Q: What does r2SCAN give for tetragonal triuranium silicide?
A: The DOS at E_F with SOC is 1.72 per eV per atom.

Task: estimate the HSE06 result for the (100) surface of Cu2SiSe3 [Cmc21] (ending in CuSe over SiSe, from the bulk band edges).
Answer: ionization potential (IP) 5.4 eV

Q: What does HSE06 give for the Br_Te defect in Ga2InTe3 [C2/m] (site 4i at 0.47 0 0.68)?
A: The transition level (+/-) above E_v is 1.06 eV and the transition level (+/-) below E_c is 0.56 eV.

Q: What does r2SCAN with HSE06 band edges give for the Mg_i defect in wurtzite zinc oxide [P63mc] (in the growth that favours it most) (remark: further charges may be stable)?
A: The defect formation energy with E_F halfway between the VBM and CBM is 0.81 eV.

Q: What does r2SCAN+rVV10 give for a random solid solution of GaInSb (Ga content 11.1%) [F-43m]?
A: The E_f is -0.2 eV atom⁻¹.

Q: What does DD-RSH-CAM give for the Al_Si defect in coesite (silica) (site 8f at 0.22 0.41 0.46)?
A: The acceptor level (0/-) above E_v is 3.26 eV and the acceptor level (0/-) below E_c is 7.25 eV.

Task: estimate the r2SCAN result for the (010) facet of indium vanadate-V (2 O termination above V, from the bulk band edges).
Answer: E_vac − E_CBM 5.5 eV

Q: What does r2SCAN with HSE06 band edges give for the Na_i defect in bixbyite dysprosium oxide (in the growth that favours it most)?
A: The charge-state +1 formation energy (E_F at the VB maximum) is -2.28 eV.

Q: What does HSE06 give for the (010) surface of Ca2GeS4 [Pnma] (ending in half a plane of Ca over S, from the bulk band edges)?
A: The E_vac − E_CBM is 2.7 eV.

Task: estimate the r2SCAN result for the (01-12) facet of AgF3Mg [R-3c] (AgF termination above F, from the bulk band edges).
Answer: E_vac − E_CBM 3.8 eV

Q: What does r2SCAN+rVV10 with HSE06 band edges give for Mg on In's site in SrIn2S4 [Fddd] (site 32h at 0.09 0 0.95) (remark: further charges may be stable)?
A: The acceptor level (0/-) above E_v is 0.75 eV and the acceptor level (0/-) below E_c is 2.47 eV.

Q: What does r2SCAN+rVV10 with HSE06 band edges give for the O_S defect in hafnium trisulfide [Cmcm] (site 4c at 0 0.72 0.25)?
A: The emission linewidth at room temperature for hole capture by the -2 charge state is 0.43 eV.

Task: estimate the HSE06 result for the Ge_i defect in alpha-cristobalite germanium dioxide [P41212] (remark: further charges may be stable).
Answer: transition level (4+/2+) above E_v 0.61 eV, transition level (4+/2+) below E_c 4.84 eV, transition level (2+/0) above E_v 4.04 eV and transition level (2+/0) below E_c 1.41 eV

Task: estimate the r2SCAN result for the (110) facet of EuTl3 [Pm-3m] (half a plane of Tl termination above EuTl).
Answer: out-of-plane displacement of outer thallium atoms (positive away from the slab centre) -0.08 Å

Task: estimate the r2SCAN with HSE06 band edges result for O4SnTi [Cm] (remark: only lower bounds).
Answer: n-type pinning energy below the conduction band minimum -0.10 eV

Task: estimate the r2SCAN result for the (010) facet of AlMo2W [Ama2] (2 Al termination above WMo).
Answer: E_vac − E_F 4.3 eV

Task: estimate the r2SCAN result for the (100) facet of tetragonal magnesium orthotitanate (half a plane of O termination above 2 Mg, from the bulk band edges).
Answer: E_vac − E_CBM 2.0 eV

Q: What does r2SCAN with HSE06 band edges give for Al on Mg's site in MgSiAsP [Cc] (in the growth that favours it most)?
A: The defect formation energy with E_F halfway between the VBM and CBM is 0.33 eV.

Task: estimate the r2SCAN result for the (010) facet of Al4Y5 [C2/m] (Al4Y5 termination above Al4Y5).
Answer: surface formation energy 1.3 J/m²

Task: estimate the HSE06 result for the (0001) surface of GeAs2Te4 [R-3m] (ending in Te over As, from the bulk band edges).
Answer: E_vac − E_CBM 4.2 eV

Q: What does r2SCAN+U+rVV10 give for CoTc2O8 [P-3m1]?
A: The area-normalized exfoliation energy is 24.9 meV/Å^2, the per-atom exfoliation energy is 64 meV/atom, the ionization potential of the 2D sheet is 7.96 eV and the single-layer electron affinity is 5.33 eV.

Q: What does r2SCAN+U give for the (01-1) surface of Co2B2O5 [P-1] (ending in O over Co)?
A: The out-of-plane displacement of outer oxygen atoms (positive away from the slab centre) is -0.08 Å.

Q: What does r2SCAN with HSE06 band edges give for the Mg_Sc defect in Ba3CF7O3Sc [Cmcm]?
A: The zero-phonon line (ZPL) for electron capture at q = 0 is 5.73 eV, the lattice relaxation energy for electron capture by the 0 charge state is 1.22 eV, the average vibrational quantum for electron capture by a centre of charge 0 is 81 meV, the lower bound on the Huang–Rhys factor S for electron capture in charge state 0 is 15.2, the classical activation energy for non-radiative electron capture by a centre of charge 0 is 4.14 eV and the emission peak energy for radiative electron capture in charge state 0 is 4.50 eV.

Q: What does r2SCAN give for a neutral S vacancy in Ag6GeO4(SO4) [I41/amd] (S-rich)?
A: The E_form is 8.5 eV.

Q: What does r2SCAN give for the (100) facet of delta′-Al3Li [Pm-3m] (half a plane of LiAl termination above 2 Al)?
A: The direction-averaged surface stress (tensile positive) is 1.2 N/m.

Task: estimate the r2SCAN+rVV10 result for CoNiTe2 [Ibam].
Answer: calculated SOC-corrected band gap 0.00 eV

Task: estimate the r2SCAN result for the (11-20) facet of Ag4BaMg6 [P-6m2] (Mg2Ag termination above BaMg2Ag2).
Answer: direction-averaged surface stress (tensile positive) 0.6 N/m

Task: estimate the r2SCAN result for the (001) facet of BaCu2O4Sr [Amm2] (O termination above Sr, from the bulk band edges).
Answer: E_vac − E_CBM 2.2 eV

Q: What does r2SCAN+rVV10 with HSE06 band edges give for the Sb_Te defect in Se2Te [R-3m] (remark: further charges may be stable)?
A: The zero-phonon energy for hole capture at a centre of charge -1 is 0.25 eV, the reorganisation energy λ for hole capture by a centre of charge -1 is 0.16 eV, the average phonon energy for hole capture in charge state -1 is 15 meV, the lower bound on the electron–phonon coupling strength (Huang–Rhys S) for hole capture at defect charge -1 is 10.4 and the classical hole capture barrier (q = -1) is 0.01 eV.

Task: estimate the r2SCAN result for the (110) surface of Mg2ZnMoN4 [I-42m] (ending in half a plane of Mg over N).
Answer: out-of-plane displacement of outer magnesium atoms (positive away from the slab centre) -0.51 Å

Q: What does DD-RSH-CAM give for the N_Se defect in lanthanum fluoride selenide [P63/mmc]?
A: The transition level (3+/+) above E_v is 0.89 eV, the transition level (3+/+) below E_c is 2.17 eV, the transition level (+/-) above E_v is 1.77 eV and the transition level (+/-) below E_c is 1.29 eV.

Task: estimate the HSE06 result for the Li_i defect in orthorhombic dicalcium germanide.
Answer: donor level (+/0) above E_v 0.74 eV and donor level (+/0) below E_c 0.00 eV